Q: What does r2SCAN+rVV10 give for NaIrBi in I4/mmm?
A: The shear modulus is 22 GPa and the elastic modulus is 57 GPa.

Q: What does r2SCAN give for CuAu₃Al₂ in Pmc2₁?
A: The shear modulus is 29 GPa and the elastic modulus is 82 GPa.

Task: estimate the r2SCAN result for TiNb₂B₆ in R3̄m.
Answer: shear modulus 238 GPa and elastic modulus 552 GPa

Q: What does r2SCAN+rVV10 give for SnSe₂ in P1̄?
A: The shear modulus is 18 GPa and the elastic modulus is 46 GPa.

Task: estimate the r2SCAN+rVV10 result for LiGdZn2N16H32Cl8 in P2/m.
Answer: shear modulus 14 GPa and elastic modulus 35 GPa

Task: estimate the r2SCAN result for Ti₂SnN in P6₃/mmc.
Answer: shear modulus 80 GPa and elastic modulus 202 GPa

Task: estimate the r2SCAN result for V2C in P-3m1.
Answer: shear modulus 98 GPa and elastic modulus 258 GPa

Q: What does r2SCAN give for Co₁₆SnSi₁₅ in R3?
A: The shear modulus is 121 GPa and the elastic modulus is 311 GPa.

Q: What does r2SCAN give for Ca₂Ta₃N₆ in C2/m?
A: The shear modulus is 124 GPa and the elastic modulus is 304 GPa.

Q: What does r2SCAN give for YCu₈ in Immm?
A: The shear modulus is 46 GPa and the elastic modulus is 123 GPa.

Task: estimate the r2SCAN+rVV10 result for Li₂GeSe₃ in P2₁/c.
Answer: shear modulus 13 GPa and elastic modulus 33 GPa

Task: estimate the r2SCAN result for LiAlMo₂N₄ in Pnnm.
Answer: shear modulus 209 GPa and elastic modulus 499 GPa

Task: estimate the r2SCAN result for BaPt4 in R-3m.
Answer: shear modulus 60 GPa and elastic modulus 158 GPa

Q: What does r2SCAN+rVV10 give for CrV₅F₂₄ in P2?
A: The shear modulus is 24 GPa and the elastic modulus is 58 GPa.

Q: What does PBEsol give for RuO₄ in I4̄3m?
A: The shear modulus is 2 GPa and the elastic modulus is 5 GPa.

Q: What does r2SCAN+rVV10 give for Sn₃As₂Te₂S₄ in R3̄m?
A: The shear modulus is 26 GPa and the elastic modulus is 66 GPa.

Task: estimate the r2SCAN+U result for MnP₂O₇ in P2₁.
Answer: shear modulus 53 GPa and elastic modulus 131 GPa

Task: estimate the r2SCAN result for LaGeTaO₆ in P312.
Answer: shear modulus 60 GPa and elastic modulus 158 GPa

Q: What does r2SCAN give for Na₅SiO₃N in P2₁/m?
A: The shear modulus is 30 GPa and the elastic modulus is 76 GPa.

Q: What does r2SCAN give for NaLi₂CaAlSiN₄ in Pc?
A: The shear modulus is 83 GPa and the elastic modulus is 199 GPa.

Q: What does r2SCAN give for Ta₂NbN₃ in P6̄2m?
A: The shear modulus is 193 GPa and the elastic modulus is 483 GPa.

Q: What does r2SCAN give for V4Au2C2N in P-3m1?
A: The shear modulus is 96 GPa and the elastic modulus is 250 GPa.

Q: What does r2SCAN+rVV10 give for AgBi₅Se₈ in F4̄3m?
A: The shear modulus is 6 GPa and the elastic modulus is 19 GPa.

Q: What does r2SCAN+U give for CuMn₂AlO₆ in C2/m?
A: The shear modulus is 38 GPa and the elastic modulus is 99 GPa.

Task: estimate the r2SCAN+rVV10 result for LiGdHg22Cd8S32 in P1.
Answer: shear modulus 13 GPa and elastic modulus 36 GPa

Task: estimate the r2SCAN+rVV10 result for LiTi₃S₆ in P3̄m1.
Answer: shear modulus 35 GPa and elastic modulus 85 GPa

Task: estimate the r2SCAN result for Zr₃Pt₃In₂Sb in Imm2.
Answer: shear modulus 47 GPa and elastic modulus 126 GPa

Task: estimate the r2SCAN result for MnAs in F-43m.
Answer: shear modulus 4 GPa and elastic modulus 11 GPa

Task: estimate the r2SCAN result for LaRuOsSi₂ in Cmme.
Answer: shear modulus 84 GPa and elastic modulus 207 GPa

Q: What does r2SCAN give for MnFe₃SiTe₂Cl₂ in P3m1?
A: The shear modulus is 10 GPa and the elastic modulus is 28 GPa.

Task: estimate the r2SCAN result for Nd₃Si₆N₁₁ in P2₁/c.
Answer: shear modulus 115 GPa and elastic modulus 283 GPa

Q: What does r2SCAN+rVV10 give for MgCdTe2 in P-4m2?
A: The shear modulus is 12 GPa and the elastic modulus is 30 GPa.